Computed values

At the r2SCAN+rVV10 level, SnMgAg2Te4 in I-42m, #121 shows a computed bandgap energy of 0.40 eV. According to DFT-HSE06, potassium trisulfide (K2S3) in Cmc21, #36 has a computed bandgap energy of 2.36 eV.